When gaseous CrO(OH)⁻ (quintet, anion of: hydroxooxochromium) is calculated with PBE0-D3(BJ)//ωB97X-D3(BJ), the electronic energy of the triplet state with respect to the quintet state is 0.48 eV.
We ran r2SCAN-D4//ωB97X-D3(BJ) on gaseous ReH3 (name: rhenium trihydride) (remark: a ground state's spin is unsure) and found that its electronic energy of the triplet state with respect to the quintet state is 0.21 eV.
When gaseous CoCl2(NMe3)⁺ (quintet, in loosely held pieces, cation of: dichloro(trimethylamine)cobalt) is calculated with B2GP-PLYP-D3(BJ)//ωB97X-D3(BJ) (remark: the triplet is spin-contaminated, so the true gap may differ much; a ground state's spin is unsure), the electronic energy of the triplet state with respect to the quintet state is 0.49 eV.
When gaseous CoO2⁻ (quintet, anion of: cobalt dioxide) is calculated with B2GP-PLYP-D3(BJ)//ωB97X-D3(BJ) (remark: the triplet is spin-contaminated, so the true gap may differ much), the electronic energy of the triplet state with respect to the quintet state is 0.76 eV.
When gaseous WH3⁻ (quintet, anion of: tungsten trihydride) is calculated with r2SCAN-D4//ωB97X-D3(BJ), the electronic energy of the triplet state with respect to the quintet state is 0.55 eV.
We ran B2GP-PLYP-D3(BJ)//ωB97X-D3(BJ) on gaseous MoF2Cl⁻ (quintet, anion of: chlorodifluoromolybdenum) and found that its electronic energy of the triplet state with respect to the quintet state is 0.39 eV.
When gaseous FeO(OH)2 (name: dihydroxooxoiron) is calculated with PBE0-D3(BJ)//ωB97X-D3(BJ), the electronic energy of the triplet state with respect to the quintet state is 0.39 eV.
When gaseous RuI3⁺ (quintet, cation of: ruthenium triiodide) is calculated with PBE0-D3(BJ)//ωB97X-D3(BJ) (remark: a ground state's spin is unsure), the electronic energy of the triplet state with respect to the quintet state is 0.07 eV.
When gaseous FeI(CO)3⁺ (quintet, cation of: tricarbonyliodoiron) is calculated with B2GP-PLYP-D3(BJ)//ωB97X-D3(BJ) (remark: a ground state's spin is unsure), the electronic energy of the triplet state with respect to the quintet state is 0.21 eV.
We ran B2GP-PLYP-D3(BJ)//ωB97X-D3(BJ) on gaseous Co(O)H (name: hydridooxocobalt) (remark: the triplet is spin-contaminated, so the true gap may differ much) and found that its electronic energy of the triplet state with respect to the quintet state is 0.95 eV.
When gaseous VCp (name: (cyclopentadienyl)vanadium) is calculated with B2GP-PLYP-D3(BJ)//ωB97X-D3(BJ) (remark: the triplet is spin-contaminated, so the true gap may differ much), the electronic energy of the triplet state with respect to the quintet state is 0.32 eV.
When gaseous WH2Cl⁻ (quintet, anion of: chlorodihydridotungsten) is calculated with PBE0-D3(BJ)//ωB97X-D3(BJ), the electronic energy of the triplet state with respect to the quintet state is 0.66 eV.
When gaseous Mn(CO)4⁺ (quintet, cation of: tetracarbonylmanganese) is calculated with B2GP-PLYP-D3(BJ)//ωB97X-D3(BJ) (remark: a ground state's spin is unsure), the electronic energy of the triplet state with respect to the quintet state is -0.06 eV.